r2SCAN+rVV10 with HSE06 band edges gives B1 LiH(100)/cubic GaP(110) a valence band step from GaP to LiH of -1.10 eV and a conduction band step from GaP to LiH of 0.653 eV. r2SCAN meta-GGA gives TaNi in R-3m a computed band gap E_g of 0.00 eV. r2SCAN+rVV10 predicts that the hexagonal MoS₂(0001)/hexagonal WSe₂(0001) interface, fit 2 has a work of separation per unit area of 0.311 J/m², a shortest film–substrate distance of 3.42 Å and a dipole potential step across the interface of 0.171 eV. r2SCAN with hybrid band edges predicts that a-Ga₀.₆Zr₀.₄O₁.₀₃N₀.₄₄ on GaN (remark: a learned potential made the glass; this method failed a lab check: barrier for electrons) has a conduction band step from GaN to Ga₀.₆Zr₀.₄O₁.₀₃N₀.₄₄ of 0.938 eV. r2SCAN+rVV10 with HSE06 band edges predicts that P63/mmc Zr(10-11) on P-31m BaSb2O6(10-11) (remark: this method failed a lab check: a barrier's change between two metals on one substrate) has an electron barrier height of 0.345 eV and a hole barrier height of 4.52 eV. r2SCAN+rVV10 gives the bct In(001)/rutile-type RuO₂(100) interface a work of separation per unit area of 1.62 J/m², a shortest film–substrate distance of 2.05 Å and a contact potential difference of -1.71 eV. r2SCAN+rVV10 predicts that R-3m RbLaS2(10-14) on Fm-3m LiH(100) has a work of separation per unit area of 0.382 J/m², a shortest film–substrate distance of 2.47 Å and a dipole potential step across the interface of -0.269 eV. r2SCAN+rVV10 predicts that the rhombohedral RbNdS₂(0001)/hexagonal MoTe₂(0001) interface has a work of separation per unit area of 0.220 J/m², a shortest film–substrate distance of 3.65 Å and a dipole potential step across the interface of -2.23 eV. r2SCAN+rVV10 predicts that the cubic InP(110)/cubic Lu₂Ti₂O₇(110) interface has a work of separation per unit area of 0.432 J/m², a shortest film–substrate distance of 1.65 Å and a dipole potential step across the interface of 1.18 eV. r2SCAN+rVV10 with HSE06 band edges predicts that I-42d CuGaTe2(110) on F-43m BAs(110) has a valence band step from BAs to CuGaTe₂ of -0.281 eV and a conduction band step from BAs to CuGaTe₂ of -0.836 eV. r2SCAN+rVV10 with HSE06 band edges predicts that matlockite-type CaHBr(001)/cubic BaSnO₃(100) has a valence band step from BaSnO₃ to CaHBr of -0.645 eV and a conduction band step from BaSnO₃ to CaHBr of 1.92 eV. r2SCAN+rVV10 with HSE06 band edges predicts that scheelite-type CaZnF₄(001)/cubic Si(100) has a valence band step from Si to CaZnF₄ of -5.72 eV and a conduction band step from Si to CaZnF₄ of 0.990 eV. r2SCAN+rVV10 predicts that Rh(111) on WO3(−101) (monoclinic tungsten trioxide structure) has a film–substrate separation of 1.63 Å. r2SCAN+rVV10 gives the tetragonal AlGaAs₂(001) [zincblende (100)]/B2 TlCl(110) interface, fit 3 a work of separation per unit area of 0.598 J/m², a shortest film–substrate distance of 2.39 Å and a dipole potential step across the interface of 0.815 eV. r2SCAN+rVV10 predicts that the cubic NiAl(110)/wurtzite-stannite Cu₂HgSiS₄(010) interface (remark: this method failed a lab check: work of separation) has a work of separation per unit area of 1.09 J/m². r2SCAN+rVV10 predicts that the cubic ZrN(100)/zircon-type HfSiO₄(110) interface has a shortest film–substrate distance of 2.21 Å and a dipole potential step across the interface of -1.87 eV.